1. MgCdSnSe4 (space group Pnma): DFT (r2SCAN) static dielectric constant 14.4
2. cadmium indium bromide (CdInBr3) (space group Pnma): r2SCAN+rVV10 density 5.27 g/cm³, energy above competing phases -1 meV/atom, cohesive energy 2.61 eV/atom
3. intermetallic Zr4PtCu (space group I422): DFT-PBEsol coherence length without defects 119 nm, product of λ and the phonons' mean square energy 125 meV², spread of the superconducting gap over the Fermi surface 42 %, London penetration depth without defects 78 nm, logarithmic mean energy of the phonons that couple 12.2 meV
4. Zr2Ag (space group I4/mmm): DFT (r2SCAN) resistivity at 300 K of a square wire 8 nm wide in r2SCAN 41.7 μΩ cm